First-principles data

Formula & System & Theory & Zero-point energy [eV] & Lowest harmonic wavenumber [cm-1] & Highest harmonic wavenumber [cm-1] \\
\hline
gaseous GeCl4⁺ & doublet, cation of: germanium tetrachloride & ωB97X-D3(BJ) & 0.156 & 106 & 550 \\